Relaxed structures from a DFT study of interstitial H near the interface of Al2SiO5 on GaN(0001)

They can include metastable forms and reference structures, such as a clean host or a free molecule. Learned potentials proposed many of the starting structures, and made any amorphous part.

A periodic cell (Al60Ga150H9N150O152Si30, net moment 1 μB), relaxed in HSE06:
551
Lattice="11.037 11.47 0 -11.92 11.47 0 0.5053 -0.5656 23.5528" pbc="T T T"
N -8.336 12.395 0.028
N 3.143 12.397 0.039
N 0.459 1.663 0.06
N 2.694 3.964 0.091
N -3.406 5.552 0.086
N -1.197 7.847 0.076
N -4.243 8.602 0.056
N 7.234 8.604 0.056
N -10.486 10.138 0.052
N 0.993 10.137 0.052
N -2.099 10.871 0.084
N 9.376 10.871 0.084
N 0.025 13.135 0.069
N 2.252 15.435 0.099
N -3.847 17.022 0.086
N -1.639 19.318 0.076
Ga 3.635 7.537 0.54
Ga -3.462 12.196 0.497
Ga 8.014 12.197 0.497
Ga -6.535 12.962 0.482
Ga 4.941 12.965 0.499
Ga -4.35 15.202 0.549
Ga 7.129 15.202 0.55
Ga 3.194 19.007 0.542
Ga -0.797 3.003 0.649
Ga 1.419 5.298 0.637
Ga -1.607 6.007 0.622
Ga -4.787 6.823 0.632
Ga -5.631 9.833 0.566
Ga 5.846 9.834 0.567
Ga -8.662 10.559 0.6
Ga 2.815 10.558 0.6
Ga -7.412 15.989 0.573
Ga 4.065 15.986 0.587
Ga 0.977 16.77 0.638
Ga -2.049 17.477 0.622
Ga -5.228 18.294 0.631
Ga 0.586 8.332 0.665
Ga -2.544 9.082 0.73
Ga -11.815 11.381 0.722
Ga -0.334 11.381 0.724
Ga -9.684 13.661 0.682
Ga 1.799 13.664 0.698
Ga -1.237 14.474 0.652
Ga 0.143 19.804 0.665
Ga -2.987 20.553 0.73
N -3.883 3.74 2.518
N -7.864 7.563 2.538
N 3.614 7.566 2.537
N -5.631 9.877 2.532
N 5.845 9.882 2.532
N -3.446 12.158 2.481
N 8.026 12.159 2.482
N -6.508 12.901 2.455
N 4.954 12.916 2.481
N -4.324 15.209 2.519
N -7.406 15.989 2.536
N -0.796 2.981 2.595
N 1.427 5.295 2.588
N -1.654 6.04 2.578
N -4.758 6.808 2.588
N 0.561 8.333 2.596
N -2.533 9.1 2.645
N -8.721 10.622 2.562
N 2.756 10.62 2.561
N -11.83 11.376 2.639
N -0.346 11.379 2.64
N -9.652 13.656 2.599
N 1.849 13.663 2.621
N -1.232 14.451 2.597
N 4.067 15.969 2.557
N 0.984 16.767 2.588
N -2.096 17.51 2.578
N -5.197 18.282 2.587
N 0.12 19.804 2.596
N -2.975 20.57 2.645
Ga 0.518 1.699 3.249
Ga -2.573 2.468 3.176
Ga 2.754 3.992 3.19
Ga -0.336 4.766 3.217
Ga -3.435 5.524 3.185
Ga -6.535 6.289 3.174
Ga 4.945 6.296 3.171
Ga 1.884 7.062 3.236
Ga -1.205 7.816 3.236
Ga -4.324 8.591 3.208
Ga 7.154 8.595 3.208
Ga -7.4 9.342 3.18
Ga 4.078 9.342 3.179
Ga -10.475 10.118 3.24
Ga 1.003 10.116 3.24
Ga -2.128 10.898 3.228
Ga 9.346 10.898 3.227
Ga -5.201 11.653 3.165
Ga 6.272 11.658 3.17
Ga -8.274 12.406 3.193
Ga 3.202 12.396 3.199
Ga -3.012 13.938 3.176
Ga -6.095 14.696 3.156
Ga 5.39 14.699 3.164
Ga 2.308 15.468 3.198
Ga -0.778 16.238 3.217
Ga -3.877 16.995 3.185
Ga 1.442 18.534 3.237
Ga -1.647 19.288 3.235
Ga 0.085 13.172 3.253
H -7.824 14.17 4.088
N -2.556 2.463 5.133
N -3.433 5.524 5.143
N -6.532 6.289 5.133
N 4.946 6.292 5.133
N -7.406 9.347 5.145
N 4.072 9.352 5.144
N -5.199 11.652 5.13
N 6.278 11.653 5.133
N -2.992 13.933 5.133
N -6.067 14.706 5.142
N 5.392 14.699 5.124
N -3.869 16.998 5.143
N 0.536 1.695 5.196
N 2.732 3.999 5.17
N -0.339 4.76 5.162
N 1.868 7.066 5.182
N -1.211 7.83 5.182
N -4.322 8.594 5.16
N 7.156 8.595 5.16
N -10.493 10.118 5.187
N 0.989 10.123 5.187
N -2.114 10.891 5.173
N 9.363 10.891 5.173
N -8.293 12.382 5.177
N 3.191 12.401 5.157
N 0.098 13.165 5.198
N 2.302 15.459 5.156
N -0.776 16.23 5.163
N 1.428 18.532 5.182
N -1.653 19.3 5.181
Ga 0.094 -0.09 5.83
Ga 2.305 2.207 5.818
Ga -0.793 2.978 5.787
Ga -3.882 3.736 5.766
Ga 4.512 4.516 5.779
Ga 1.421 5.281 5.801
Ga -1.664 6.038 5.777
Ga -4.771 6.8 5.767
Ga 6.708 6.801 5.767
Ga -7.834 7.564 5.796
Ga 3.643 7.569 5.796
Ga 0.555 8.345 5.827
Ga -2.555 9.1 5.795
Ga 8.924 9.1 5.795
Ga -5.65 9.867 5.788
Ga 5.829 9.868 5.788
Ga -8.727 10.601 5.829
Ga 2.756 10.62 5.819
Ga -0.347 11.381 5.83
Ga -3.437 12.161 5.794
Ga 8.04 12.161 5.794
Ga -6.523 12.921 5.787
Ga 4.951 12.925 5.778
Ga 1.871 13.679 5.81
Ga -1.23 14.447 5.788
Ga -4.305 15.212 5.774
Ga 4.069 15.979 5.771
Ga 0.991 16.741 5.795
Ga -2.1 17.509 5.777
Ga 0.113 19.81 5.827
N -0.784 2.977 7.737
N -3.88 3.733 7.719
N 4.502 4.513 7.729
N 1.432 5.277 7.746
N -1.65 6.039 7.719
N -4.776 6.798 7.718
N 6.703 6.798 7.718
N -7.834 7.563 7.742
N 3.644 7.564 7.742
N -2.55 9.095 7.748
N 8.928 9.095 7.749
N -5.655 9.87 7.743
N 5.824 9.87 7.742
N -3.425 12.159 7.744
N 8.053 12.159 7.743
N -6.538 12.932 7.732
N 4.94 12.932 7.726
N -1.224 14.447 7.738
N -4.316 15.205 7.726
N 4.061 15.981 7.724
N 0.993 16.745 7.742
N -2.09 17.509 7.72
N 0.087 -0.095 7.795
N 2.303 2.204 7.785
N 0.566 8.359 7.78
N -8.733 10.611 7.791
N 2.747 10.616 7.784
N -0.354 11.376 7.794
N 1.863 13.674 7.78
N 0.125 19.828 7.78
Ga -3.429 5.534 8.305
Ga -5.204 11.665 8.347
Ga 6.273 11.667 8.344
Ga -3.869 17.006 8.308
Ga 0.52 1.697 8.393
Ga -2.545 2.475 8.372
Ga 2.75 4.006 8.39
Ga -0.33 4.76 8.356
Ga -6.535 6.28 8.398
Ga 4.943 6.283 8.4
Ga 1.888 7.06 8.388
Ga -1.206 7.825 8.36
Ga -4.326 8.581 8.358
Ga 7.152 8.581 8.358
Ga -7.409 9.326 8.428
Ga 4.068 9.329 8.425
Ga -2.131 10.869 8.421
Ga 9.347 10.869 8.422
Ga -8.281 12.391 8.409
Ga 3.199 12.393 8.408
Ga 0.082 13.168 8.391
Ga -2.983 13.944 8.375
Ga -6.097 14.719 8.362
Ga 5.379 14.718 8.36
Ga 2.31 15.475 8.389
Ga -0.769 16.23 8.354
Ga 1.446 18.528 8.386
Ga -1.648 19.295 8.361
Ga -10.492 10.137 8.473
Ga 0.989 10.139 8.469
N -3.406 5.546 10.23
N -3.847 17.017 10.233
N -2.53 2.492 10.332
N -0.313 4.755 10.306
N 1.893 7.055 10.319
N -1.173 7.812 10.296
N -4.338 8.568 10.298
N 7.14 8.568 10.298
N -5.21 11.697 10.269
N 6.267 11.697 10.267
N -2.971 13.962 10.335
N -6.106 14.736 10.309
N 5.372 14.736 10.307
N -0.754 16.225 10.305
N 1.452 18.524 10.318
N -1.614 19.282 10.297
N 0.502 1.694 10.356
N 2.738 4.005 10.359
N -6.541 6.257 10.356
N 4.938 6.258 10.358
N -7.409 9.297 10.38
N 4.068 9.298 10.378
N -2.171 10.86 10.401
N 9.307 10.86 10.401
N -8.282 12.386 10.379
N 3.197 12.387 10.377
N 0.062 13.164 10.355
N 2.297 15.475 10.358
N -10.503 10.171 10.486
N 0.976 10.172 10.483
Ga -1.65 6.039 10.847
Ga -2.09 17.509 10.848
Ga 2.287 2.205 10.884
Ga -3.882 3.794 10.851
Ga -4.761 6.777 10.883
Ga 6.718 6.777 10.885
Ga 0.579 8.323 10.94
Ga -5.635 9.883 10.897
Ga 5.842 9.884 10.895
Ga -6.517 12.938 10.936
Ga 4.961 12.938 10.936
Ga 1.846 13.675 10.883
Ga -4.322 15.264 10.851
Ga 0.138 19.792 10.941
Ga -0.779 3.007 10.974
Ga 4.497 4.506 11.04
Ga 1.43 5.301 10.955
Ga -2.57 9.019 10.994
Ga 8.908 9.019 10.995
Ga -0.436 11.409 11.042
Ga 11.042 11.409 11.044
Ga -3.482 12.186 10.959
Ga 7.995 12.187 10.958
Ga -1.219 14.477 10.974
Ga 4.056 15.976 11.04
Ga 0.989 16.771 10.955
Ga -7.843 7.52 11.106
Ga 3.635 7.521 11.107
Ga -8.665 10.592 11.11
Ga 2.813 10.593 11.108
H -2.457 8.658 12.48
H -2.899 20.127 12.48
O -5.474 10.341 12.609
O 6.005 10.341 12.607
O 2.232 2.092 12.745
O -3.907 3.83 12.699
O -1.686 5.672 12.691
O -4.63 6.408 12.67
O 0.955 8.186 12.749
O 1.791 13.562 12.744
O -4.348 15.3 12.7
O -2.127 17.142 12.692
O -5.072 17.877 12.671
O -3.578 12.559 12.828
O 7.9 12.559 12.827
O -6.466 13.294 12.796
O 5.013 13.294 12.796
O 0.515 19.655 12.75
O -0.396 0.382 12.896
O -0.373 3.161 12.88
O 4.156 4.162 12.913
O 1.179 5.456 12.856
O 3.557 7.073 12.883
O -8.188 10.455 12.879
O 3.291 10.456 12.878
O -0.837 11.852 12.895
O -0.814 14.631 12.879
O 3.715 15.632 12.912
O 0.738 16.926 12.855
O 3.117 18.542 12.882
Al -4.81 13.736 13.414
Al 6.668 13.736 13.414
Al 0.614 1.781 13.512
Al -0.343 4.835 13.484
Al -3.283 5.431 13.497
Al 0.173 13.251 13.511
Al -0.784 16.305 13.485
Al -3.724 16.901 13.498
Al -8.057 13.712 13.6
Al 3.422 13.712 13.599
Al 2.151 6.65 13.785
Al 1.709 18.12 13.785
Al -2.418 11.661 13.878
Al 9.059 11.661 13.877
O -3.336 10.097 13.999
O 8.143 10.097 13.999
Si -5.021 10.078 14.091
Si 6.458 10.078 14.09
Si 0.553 8.817 14.179
Si 0.112 20.287 14.18
Al -5.118 7.043 14.272
Al 6.361 7.042 14.273
Si 4.278 4.765 14.441
O -10.141 10.196 14.448
O 1.338 10.197 14.446
Si -8.611 10.802 14.376
Si 2.868 10.802 14.375
Si 3.837 16.236 14.441
O -0.983 8.884 14.47
O -1.424 20.352 14.469
O -3.346 7.037 14.607
O -5.524 8.647 14.616
O 5.955 8.648 14.616
O -8.467 12.37 14.646
O 3.012 12.37 14.645
O -3.787 18.507 14.607
O 5.559 5.604 14.831
Al -2.642 8.637 14.838
Al 8.836 8.637 14.837
O 5.118 17.073 14.829
O -2.712 4.486 14.87
O -3.153 15.956 14.87
O 2.953 5.51 15.097
O 1.155 7.535 15.07
O -4.803 13.874 15.086
O 6.675 13.875 15.086
O -7.825 14.723 15.131
O 3.654 14.724 15.13
O 2.512 16.981 15.096
O 0.715 19.005 15.071
O 0.782 1.718 15.185
O -5.434 11.181 15.161
O 6.044 11.181 15.16
O 0.341 13.188 15.184
O -0.282 5.252 15.261
O -0.722 16.722 15.261
O -2.2 12.23 15.456
O 9.276 12.231 15.455
O -7.92 10.287 15.834
O 3.559 10.288 15.832
Si -1.708 4.762 16.025
Si -2.148 16.232 16.025
Al 0.106 6.759 16.43
O -2.862 9.24 16.406
O 8.616 9.239 16.406
Al -0.335 18.229 16.43
Al 1.084 0.841 16.575
Al -6.3 11.095 16.645
Al 5.178 11.096 16.643
Al 0.642 12.31 16.574
Si -5.236 13.908 16.581
Si 6.242 13.908 16.581
Al -8.271 13.87 16.74
Al 3.206 13.871 16.739
O -1.372 3.375 16.848
O -6.599 12.988 16.837
O 4.878 12.988 16.837
O -1.811 14.845 16.848
O -10.693 10.595 16.883
O 0.784 10.594 16.882
O 1.767 3.515 16.962
Al 2.778 5.041 16.962
O -1.775 6.115 16.954
Al -2.423 12.825 17.006
Al 9.054 12.825 17.005
O 1.327 14.985 16.961
Al 2.338 16.512 16.962
O -2.216 17.586 16.953
O -5.318 15.356 17.229
O 6.16 15.356 17.231
O -9.213 12.46 17.302
O 2.265 12.459 17.3
O 1.47 6.187 17.415
O -0.304 8.164 17.385
Al -8.812 10.643 17.384
Al 2.666 10.643 17.382
O 1.029 17.657 17.416
O -0.746 19.634 17.384
O -4.132 13.085 17.535
O 7.345 13.086 17.536
Al 0.231 3.247 17.69
O 4.007 3.883 17.743
O 3.895 6.607 17.697
Al -0.208 14.717 17.69
O 3.565 15.353 17.744
O 3.453 18.076 17.698
O -4.765 6.77 17.751
O 6.715 6.772 17.75
Si -3.325 9.7 17.824
Si 8.152 9.7 17.823
O -4.935 10.134 17.767
O 6.543 10.135 17.765
O -0.169 1.394 17.873
O -0.609 12.864 17.873
Si 0.407 9.431 17.965
Si -0.035 20.901 17.965
Al -3.041 6.731 18.227
O -9.443 9.056 18.187
O 2.036 9.057 18.185
O -7.256 10.8 18.204
O 4.222 10.802 18.203
O -2.541 11.188 18.224
O 8.936 11.188 18.222
Al -3.481 18.202 18.227
Al 2.419 7.325 18.45
Si -6.158 6.891 18.531
Si 5.321 6.893 18.529
Al 1.977 18.794 18.451
Al -6.365 15.549 18.599
Al 5.113 15.548 18.601
O -3.021 8.442 18.806
O 8.457 8.443 18.806
O -0.161 4.1 19.148
O -0.599 15.571 19.148
Al -6.032 10.052 19.212
Al 5.446 10.055 19.213
O -0.221 10.202 19.201
Al -1.161 11.623 19.247
Al 10.315 11.622 19.245
O -0.665 21.671 19.2
O -2.637 5.312 19.272
O -6.509 8.299 19.273
O 4.971 8.301 19.271
O -3.076 16.782 19.271
Al -4.377 13.202 19.397
Al 7.098 13.202 19.398
O -2.315 2.547 19.464
O -2.751 14.016 19.459
O 5.372 5.581 19.555
O -5.722 14.287 19.645
O 5.752 14.285 19.648
O 4.93 17.049 19.558
Si -1.707 4.09 19.66
Si -2.146 15.56 19.658
O -4.815 11.55 19.978
O 6.659 11.55 19.978
O 2.068 6.961 20.053
O 1.629 18.43 20.055
O -0.791 0.903 20.896
O -1.23 12.373 20.899
O -6.126 10.016 21.073
O 5.348 10.019 21.075
O 1.419 2.57 21.322
O -1.342 3.817 21.288
O 2.321 4.729 21.321
O -2.087 7.298 21.318
O -3.442 9.835 21.347
O -10.178 11.096 21.315
O 1.299 11.096 21.318
O -4.253 13.459 21.345
O 7.221 13.454 21.349
O 0.978 14.041 21.327
O -1.782 15.287 21.287
O 1.881 16.198 21.326
O -2.529 18.774 21.317
O -5.13 7.49 21.36
O 6.348 7.495 21.356
O -8.555 9.041 21.379
O 2.922 9.04 21.378
O 8.032 9.841 21.352
O -7.31 14.101 21.418
O 4.166 14.093 21.425
Al -2.041 2.147 21.53
Al -5.82 5.872 21.518
Al 5.659 5.876 21.514
O 0.3 6.034 21.49
Si 2.406 6.359 21.502
O 4.043 6.682 21.511
Al -6.874 8.435 21.542
Al 4.603 8.437 21.541
O 0.229 8.65 21.469
Si -4.72 10.787 21.477
Si 6.752 10.793 21.481
Al -2.48 13.618 21.531
Si -5.678 14.411 21.514
Si 5.796 14.407 21.52
O -5.228 15.955 21.504
O 6.247 15.95 21.509
O -0.143 17.504 21.49
Si 1.966 17.828 21.504
O 3.602 18.151 21.515
O -0.21 20.12 21.469
Al 0.466 4.235 21.596
Al 0.025 15.706 21.597
Al -3.551 8.124 21.712
Al 7.926 8.129 21.711
Al 0.829 0.992 21.759
Al 3.05 3.211 21.8
Si -9.96 9.592 21.831
Si 1.517 9.592 21.832
Al 0.389 12.463 21.766
Al 2.608 14.68 21.808
Si -0.603 7.317 21.875
Si -1.045 18.788 21.875
H -2.939 5.001 22.62
H -1.588 10.224 22.621
H 9.886 10.225 22.62
H -7.887 11.823 22.563
H 3.595 11.832 22.574
H -3.381 16.471 22.62
N -4.739 11.123 23.246
N 6.734 11.127 23.254
N -2.014 1.933 23.429
N 2.313 6.524 23.379
N -2.453 13.404 23.43
N -5.605 14.162 23.416
N 5.872 14.161 23.424
N 1.871 17.996 23.381
N 0.211 4.172 23.529
N -6.008 5.716 23.541
N 5.472 5.721 23.533
N -6.85 8.742 23.505
N 4.627 8.742 23.504
N -0.23 15.643 23.53
